At the HSE06 level, a TaRuO<sub>4</sub>(110) slab (space group I4<sub>1</sub>md, #109) (9.6 Å thick film) shows an ionisation energy of 7.3 eV. At the PBEsol level, a Ga<sub>2</sub>AlBAs<sub>4</sub>(11-20) slab (space group R3m, #160) (3.9 Å thick film) shows an ionisation energy of 5.4 eV.